{"compound": "hexagonal WMoN2", "space_group": "P-6m2", "method": "DFT (PBEsol)", "E_form [eV per atom]": -0.41}